Within MACE-MPA-0 (machine-learned potential), InAlO3 (R32) is found to have a bulk modulus B_0 of 186 GPa. ScGaN2 (P4/mmm) was studied in PET-OMat-S (machine-learned potential), where its G_H equals 132.3 GPa, its VRH Young's modulus equals 322.5 GPa, its elastic stiffness coefficient c11 equals 406.9 GPa, its elastic stiffness coefficient c12 equals 51.78 GPa, its elastic stiffness coefficient c13 equals 122.2 GPa and its elastic stiffness coefficient c33 equals 312.8 GPa.